Calculated properties

TiNbTa2Si8 [#21]; DFT (PBE); density of states within about 0.4 eV of the Fermi level 0.320 states/eV per atom
TaW2SnSe3S5 [P3m1], +0.8% biaxial strain in the (0001) plane; vdW-DF-cx (remark: doubtful: the result may owe much to the strain of another method's geometry); density of states within about 0.4 eV of the Fermi level 0.323 states/eV per atom
Pt4S4Se3Te [P3m1], on the lattice of Mo4S4Se3Te; DFT-LDA; density of states within about 0.4 eV of the Fermi level 0.616 states/eV per atom
CuInIr4O8 [F-43m], -1.2% uniaxial strain along [110]; DFT (PBE); density of states within about 0.4 eV of the Fermi level 0.308 states/eV per atom; energy relative to the unstrained cell 0.529 meV/atom; uniaxial stress, positive in tension -1.065 GPa
AlB5N4P2 [#156]; GFN1-xTB (tight binding); density of states within about 0.4 eV of the Fermi level 0.162 states/eV per atom
Ba2Cu3O4Cl2 [#139], [001], [100] shear strain component = +0.75%; r2SCAN meta-GGA; density of states within about 0.4 eV of the Fermi level 0.295 states/eV per atom; energy relative to the unstrained cell 0.050 meV/atom; shear stress 0.111 GPa
W3MoS2Te6 [Pm]; DFT-LDA; density of states within about 0.4 eV of the Fermi level 0.320 states/eV per atom
CaNi4S8 [#166]; r2SCAN meta-GGA (remark: not the ground state); density of states within about 0.4 eV of the Fermi level 0.374 states/eV per atom; spin polarisation near the Fermi level 46.40 %; largest spin moment on one atom 1.268 μB
Ta3VC4 [#12], R-3m-ordered; RPBE; density of states within about 0.4 eV of the Fermi level 0.384 states/eV per atom
Ti8C5 [R-3m], +1% biaxial strain in the (11-20) plane; DFT-LDA; density of states within about 0.4 eV of the Fermi level 0.524 states/eV per atom
Ge3Si2C7 [Cm], +2.4% biaxial strain in the (100) plane; DFT (PBE); density of states within about 0.4 eV of the Fermi level 0.185 states/eV per atom; energy relative to the unstrained cell 11.83 meV/atom; mean in-plane stress, positive in tension 7.202 GPa
VNbO4 [Pmma], +1.5% uniaxial strain along [010]; DFT-LDA; density of states within about 0.4 eV of the Fermi level 0.450 states/eV per atom; spin polarisation near the Fermi level 42.02 %; largest spin moment on one atom 1.401 μB
Ti10CuSn6 [#162], [1-100], [11-20] shear strain component = +1.5%; DFT-LDA; density of states within about 0.4 eV of the Fermi level 0.977 states/eV per atom
PtCrO2 [#12]; DFT (PBEsol); density of states within about 0.4 eV of the Fermi level 0.187 states/eV per atom; largest spin moment on one atom 2.173 μB
Pb4FeRuTa2O12 [#139], uniaxially strained by -3% along [100]; r2SCAN meta-GGA; density of states within about 0.4 eV of the Fermi level 0.123 states/eV per atom; spin polarisation near the Fermi level -95.26 %; largest spin moment on one atom 3.705 μB
NbWB4 [P-6m2]; optB86b-vdW; density of states within about 0.4 eV of the Fermi level 0.241 states/eV per atom
Ga6P2As3Sb [#156]; r2SCAN meta-GGA; density of states within about 0.4 eV of the Fermi level 0.391 states/eV per atom
NbWMo2Se8 [#25], (010) plane strained biaxially by -1.5%; PBE+D3(BJ) (remark: doubtful); density of states within about 0.4 eV of the Fermi level 0.298 states/eV per atom
PbGe5C2 [#156]; GFN1-xTB (tight binding); density of states within about 0.4 eV of the Fermi level 0.170 states/eV per atom; shear modulus (Hill average) 15.31 GPa; Young's modulus (Hill average) 42.14 GPa; elastic constant C11 119.4 GPa; elastic constant C12 46.37 GPa; elastic constant C13 20.21 GPa
Fe4AsP [#99], (001) plane strained biaxially by -2.4%; DFT (PBEsol); density of states within about 0.4 eV of the Fermi level 0.999 states/eV per atom; largest spin moment on one atom 1.690 μB; mean in-plane stress, positive in tension -6.682 GPa
ZrNbTi2O8 [#21]; r2SCAN meta-GGA (remark: doubtful: the average over energy may be far from the value at the Fermi level itself, and can even change the other way); density of states within about 0.4 eV of the Fermi level 0.290 states/eV per atom
Pa3Sb4 [#220], +1% strain along the [110] axis, no transverse cell relaxation; r2SCAN meta-GGA; density of states within about 0.4 eV of the Fermi level 2.295 states/eV per atom; energy relative to the unstrained cell 1.362 meV/atom; uniaxial stress, positive in tension 1.433 GPa
ferrous telluride [#67], (001) plane strained biaxially by -1.2%; rev-vdW-DF2; density of states within about 0.4 eV of the Fermi level 0.836 states/eV per atom; largest spin moment on one atom 1.755 μB; energy relative to the unstrained cell 2.239 meV/atom; mean in-plane stress, positive in tension -1.309 GPa; vs measured: unstrained FeTe (P4/nmm): ordered moment 2 μB (for Fe, approximate, slightly off-stoichiometric)
HfTiV2O8 [#8]; DFT (PBEsol); density of states within about 0.4 eV of the Fermi level 0.270 states/eV per atom; spin polarisation near the Fermi level 89.41 %; largest spin moment on one atom 0.776 μB